La₂Ni₃CuP₄ (P4̄m2) by r2SCAN → interband ε2 (3 eV) 13, interband ε2 (5 eV) 10
Mg6Cu16Si7-type Nb₆Ni₁₆Ge₇ by r2SCAN → interband ε2 (3 eV) 16, interband ε2 (5 eV) 8.6
cubic Laves phase LaOs₂ by r2SCAN → interband ε2 (0.5 eV) 67, interband ε2 (0.75 eV) 57, interband ε2 (1 eV) 60, interband ε2 (1.25 eV) 62, interband ε2 (1.5 eV) 68, interband ε2 (2 eV) 26
MgCu₃Al₂ (P4/mmm) by r2SCAN → interband ε2 (0.5 eV) 46, interband ε2 (0.75 eV) 20, interband ε2 (1 eV) 26, interband ε2 (1.25 eV) 37, interband ε2 (1.5 eV) 38, interband ε2 (2 eV) 32
ThTcAsN (P4/nmm) by r2SCAN → interband ε2 (3 eV) 9.8, interband ε2 (5 eV) 12
HfCd₂In (P4/mmm) by r2SCAN → interband ε2 (3 eV) 14, interband ε2 (5 eV) 12
Ag2PdCl5 (Cmcm) by r²SCAN+rVV10 → interband ε2 (0.5 eV) 0.73, interband ε2 (0.75 eV) 2.9, interband ε2 (1 eV) 3.6, interband ε2 (1.25 eV) 3.3, interband ε2 (1.5 eV) 3.0, interband ε2 (2 eV) 4.5
YbSeO₄ (Cmcm) by r2SCAN → interband ε2 (3 eV) 1.4, interband ε2 (5 eV) 0.66
YPdPt₂Ge₂ (P3̄m1) by r2SCAN → interband ε2 (0.5 eV) 57, interband ε2 (0.75 eV) 43, interband ε2 (1 eV) 27, interband ε2 (1.25 eV) 22, interband ε2 (1.5 eV) 16, interband ε2 (2 eV) 12
Hf₂Pd₃Zn (P4mm) by r2SCAN → interband ε2 (0.5 eV) 54, interband ε2 (0.75 eV) 19, interband ε2 (1 eV) 16, interband ε2 (1.25 eV) 16, interband ε2 (1.5 eV) 15, interband ε2 (2 eV) 13
CaMg2Zn2Ga2 (R-3m) by r2SCAN → interband ε2 (0.5 eV) 15, interband ε2 (0.75 eV) 10, interband ε2 (1 eV) 16, interband ε2 (1.25 eV) 24, interband ε2 (1.5 eV) 33, interband ε2 (2 eV) 26
nickel monoarsenide (P6̄m2) by r2SCAN → interband ε2 (3 eV) 7.2, interband ε2 (5 eV) 11